At the HSE12s level, a (100) slab of ScPd7Ge2 (~8 Å thick, indexed on the ordered crystal's axes) shows a calculated band gap of 0.0 eV.

At the HISS level, the (1 1 0) facet of LaCuO3 in Pbcm (thickness t = 7.6 Å) shows a calculated band gap of 2.7 eV.

At the r²SCAN level, the (11-20) surface of Mg2Cd2S3Te in P3m1 (10.5 Å film) shows a calculated band gap of 1.9 eV.

According to HSE, the (0 1 0) facet of CsRbIn2O2 in Cm (thickness t = 3.6 Å) (remark: doubtful: the cells may differ in a second way, such as a distortion that only some of them made, so their differences needn't come from the stated change) has a calculated band gap of 2.3 eV.